formula; system; theory; remark; result
α-cristobalite SiO2(101) with 4.9 Q³ silanols per nm²; "MoO2Cl2 adsorbed on a full inhibitor layer of (dimethylamino)trimethylsilane (bound by SiMe3(NMe2) + H* → SiC3H9* + C2H7N; 2.5 per nm²), 1.63 nm² of surface per supercell"; transition-state theory on HSE06-D3(BJ)//r2SCAN+rVV10; "not checked against measurements; with estimated vibrations"; log10 of the rate constant of molecular desorption in s⁻¹ (250 °C) 12.6
pristine Ru(0001); "tricarbonyl(1,3-cyclohexadiene)ruthenium adsorbed on a full inhibitor layer of butylphosphonic acid (bound by BuPO3H2 → PC4H10O3* + ½ H2; 5.7 per nm²), 1.57 nm² of surface per supercell"; transition-state theory on r2SCAN+rVV10; "not checked against measurements; the reference layer relaxed to a lower form; with estimated vibrations"; log10 of the rate constant of molecular desorption in s⁻¹ (150 °C) 12.3
Si(100)-2×1:H, with a single H on every dimer atom; methoxo(methyl)bis(methylcyclopentadienyl)hafnium adsorbed, 1.18 nm² of surface per supercell; transition-state theory on optB88-vdW//r2SCAN+rVV10; not checked against measurements; "log10 of the rate constant of molecular desorption in s⁻¹ (150 °C) 9.0; log10 of the rate constant of molecular desorption in s⁻¹ (250 °C) 10.9; log10 of the rate constant of molecular desorption in s⁻¹ (350 °C) 12.1; log10 of the rate constant of molecular desorption in s⁻¹ (450 °C) 13.0"
bare (100) face of TiN; "HfCl4 adsorbed on a full inhibitor layer of butanethiol (bound by BuSH → C4H9S* + ½ H2; 5.6 per nm²), 1.78 nm² of surface per supercell"; transition-state theory on optB88-vdW//r2SCAN+rVV10; "not checked against measurements; the reference layer relaxed to a lower form; with estimated vibrations"; log10 of the rate constant of molecular desorption in s⁻¹ (150 °C) 12.6
amorphous Si3N4 surface with 4.3 NH2 nm⁻² and 4.3 NH nm⁻²; "tricarbonyl(trimethylenemethane)ruthenium adsorbed on a full inhibitor layer of butyltrihydroxysilane (bound by Si(nBu)(OH)3 + NH2* → SiC4H11O3* + NH3; 3.4 per nm²), 1.16 nm² of surface per supercell"; transition-state theory on ωB97M-V//r2SCAN+rVV10; "not checked against measurements; one patch of a glass that a learned potential made; the slab has a lower form; with estimated vibrations"; "log10 of the rate constant of molecular desorption in s⁻¹ (150 °C) 11.5; log10 of the rate constant of molecular desorption in s⁻¹ (250 °C) 12.7"
bare Cu(111); "HfCl4 adsorbed on a full inhibitor layer of butylamine (bound by BuNH2 → C4H10N* + ½ H2; 6.1 per nm²), less one molecule per cell,, 1.48 nm² cell"; transition-state theory on optB88-vdW//r2SCAN+rVV10; "not checked against measurements; the adsorbed precursor has a lower state, perhaps behind a barrier; with estimated vibrations"; "log10 of the rate constant of molecular desorption in s⁻¹ (150 °C) 9.9; log10 of the rate constant of molecular desorption in s⁻¹ (250 °C) 11.2; log10 of the rate constant of molecular desorption in s⁻¹ (350 °C) 12.0"
pristine Mo(110); "Mo(CO)6 adsorbed on a full inhibitor layer of 1-hexyne (bound by BuCCH → C6H9* + ½ H2; 5.9 per nm²), less one molecule per cell,, 1.54 nm² of surface per supercell"; transition-state theory on optB88-vdW//r2SCAN+rVV10; "not checked against measurements; with estimated vibrations"; "log10 of the rate constant of molecular desorption in s⁻¹ (150 °C) 10.5; log10 of the rate constant of molecular desorption in s⁻¹ (250 °C) 11.7; log10 of the rate constant of molecular desorption in s⁻¹ (350 °C) 12.4"
bare W(110); "tetrakis(dimethylamido)hafnium adsorbed on a full inhibitor layer of butanal (bound by butanal → C4H7O* + ½ H2; 4.0 per nm²), 1.48 nm² cell"; transition-state theory on optB88-vdW//r2SCAN+rVV10; "not checked against measurements; with estimated vibrations"; "log10 of the rate constant of molecular desorption in s⁻¹ (150 °C) 9.6; log10 of the rate constant of molecular desorption in s⁻¹ (250 °C) 11.4; log10 of the rate constant of molecular desorption in s⁻¹ (350 °C) 12.7"
amorphous Al2O3 with 7.2×10¹⁴ OH/cm²; "bis(ethylbenzene)molybdenum adsorbed on a full inhibitor layer of aniline (bound by aniline + OH* → C6H6N* + H2O; 4.5 per nm²), 1.11 nm² of surface per supercell"; transition-state theory on rev-vdW-DF2//r2SCAN+rVV10; "not checked against measurements; crowded by its periodic images; one patch of a glass that a learned potential made; the slab has a lower form; with estimated vibrations"; log10 of the rate constant of molecular desorption in s⁻¹ (150 °C) 11.9